Computed values

crystal	symmetry	system	experiment	theory	formation energy from the elements [eV per atom]
Al2Ge2O7	P1	-	-	DFT (PBEsol)	-2.30
HfNi2N	I4/mmm, no. 139	-	-	DFT (r2SCAN)	-0.72
rock-salt magnesium oxide	-	-	formation enthalpy -601.7 kJ/mol (NaCl type, 298 K)	r²SCAN+rVV10	-3.03
Sr2AuGaS4	C2/c, no. 15	without spin polarization	-	DFT (r2SCAN)	-1.50